Calculated properties

| formula | symmetry | case | theory | remark | result | measured |
|---|---|---|---|---|---|---|
| ThNb2Si2C | P4/mmm | - | isotropic Eliashberg theory in PBEsol | - | isotropic Eliashberg Tc 0.9 K | - |
| monoclinic HfO2 | P2_1/c, monoclinic | - | r2SCAN | - | mass per unit volume 10.10 g/cc; energy relative to competing phases -389 meV atom⁻¹; cohesive energy 7.82 eV per atom | density 10.108 g/cm³ (monoclinic, baddeleyite type, 298 K, X-ray density), cohesive energy 7.6959 eV per atom (monoclinic, 0 K) |
| cubic InSr | Pm-3m, cubic | - | r2SCAN | - | mass per unit volume 5.03 g/cc; energy relative to competing phases 24 meV atom⁻¹; cohesive energy 2.64 eV per atom; DOS at the Fermi level 0.51 per eV per atom | - |
| orthorhombic GeIBr | Pmmn, orthorhombic | - | HSE06 | - | calculated band gap 2.11 eV | - |
| stannite SnHgCu2Se4 | I-42m, tetragonal | - | HSE06 | - | E_form -0.39 eV per atom | - |
| Tl2FeIF4 | P4/mmm | element: Fe | r²SCAN+U+V | - | average U value from linear response theory with r²SCAN 4.82 eV; mean linear-response V (metal–ligand, r2SCAN) 1.07 eV | - |
| Ca2HgAl | P4/mmm | - | r2SCAN | - | E_form -0.40 eV per atom | - |
| rhombohedral BiI3 | R-3, rhombohedral | - | r²SCAN+rVV10 | - | DOS effective mass of electrons mde 1.72 m_0; lightest principal electron mass 0.62 m_0; effective electron mass mn* in the direction of largest mass 2.60 m_0; vertical energy gap from the conduction band edge to the next band up 0.29 eV; density of states effective mass of holes mdh 6.45 m_0; hole effective mass in the lightest direction 1.84 m_0 | - |
| tetragonal GaBe2CuS4 | I-4, tetragonal | temperature: 300, bands: hse06, carriers: holes, doping: 19 | strained cells' levels (r²SCAN, without spin-orbit coupling) | - | hole deformation potential Ξh 1.1 eV | - |
| orthorhombic BiInTl | Imm2, orthorhombic | - | r2SCAN | - | V/N 31.0 Å³/atom | - |
| RbICl | I4/mmm | gap: HSE06, wavelength: 589, thickness: 500 | an independent-particle absorption spectrum (r²SCAN+rVV10, shifted to HSE06's gap) | on HSE06's gap | absorption coefficient at 589 nm 0.00 per μm; maximum theoretical power conversion efficiency (PCE) of a solar absorber layer 500 nm thick 1.2 %; refractive index at 589 nm 2.07; optical anisotropy Δn (589 nm) 1.062 | - |
| orthorhombic CsSbO2 | Pbcm, orthorhombic | - | r²SCAN+rVV10 | - | V/N 23.7 Å³/atom | - |
| orthorhombic OsBaNaH7 | C222_1, orthorhombic | - | r2SCAN | without LO-TO splitting | highest-frequency Γ mode without LO–TO splitting 2103 cm-1 | - |
| rhombohedral ThSrN2 | R-3m, rhombohedral | - | r²SCAN+rVV10 | - | E_form -1.59 eV per atom | - |
| trigonal MgSrSbH | P3m1, trigonal | temperature: 600, doping: 20 | r2SCAN | - | electron m*_cond at n = 10²⁰ cm⁻³ and 600 K 0.35 m_0; n-type Fermi surface complexity factor Nv*K* at 10²⁰ cm⁻³ and 600 K 7.1; maximum n-type power factor along the best axis at 600 K (τ = 10 fs) 71.9 μW/(cm K²); transport effective mass of holes for p = 10²⁰ cm⁻³ at 600 K 0.69 m_0; p-type Nv*K* at 600 K and a carrier density of 10²⁰ cm⁻³ 1.3; maximum p-type power factor along the best axis at 600 K (τ = 10 fs) 23.8 μW/(cm K²) | - |
| tetragonal BeLi3AsS | P4/nmm, tetragonal | - | HSE06 | - | calculated lowest direct bandgap 1.95 eV | - |